DFT results

Ni3B (Pnma), (301) surface, no spin
functional: LDA
workfunction: 5.35 eV

Er3Cu3Sb4 (I-43d)
functional: HSE06+D3
remark: 4f levels left out
computed minimum vertical gap between the valence and conduction bands: 0.77 eV

Y3BiTe2 (P-3m1)
functional: r2SCAN+rVV10
average volume per atom: 29.6 Å³ per atom

KCu3S2 (C2/m)
functional: r2SCAN+rVV10
volumetric mass density: 4.68 g cm⁻³
formation energy with respect to competing phases: 12 meV atom⁻¹
cohesive energy: 3.82 eV atom⁻¹
observed: density = 4.46 g/cm³ (CsAg3S2 type, X-ray density, X-ray diffraction)

(10-10) Ti8Ga4CN3 surface (P-3m1)
functional: r²SCAN
remark: on (10−10), O next to Ti, H to Ga and Ti
r2SCAN activation energy for dissociation of adsorbed H2O: 0.34 eV
adsorption energy ΔE_ads of H2O dissociated into neighboring fragments, calculated with r2SCAN: -2.25 eV
r²SCAN transition state energy for dissociative chemisorption of H2O: -0.546 eV

(001) Ba2Zn3Ge5 surface (P-4m2)
functional: the study of adsorption in HSE06+D4 (starting from r2SCAN's structures)
ΔE_N* (HSE06+D4): -0.09 eV

Hf13Ti26C26N (P-3), no spin
functional: r²SCAN
average volume per atom: 12.9 Å³ per atom

(111) ZrAuGe2 surface (P4/mmm)
functional: r2SCAN+rVV10
workfunction: 4.33 eV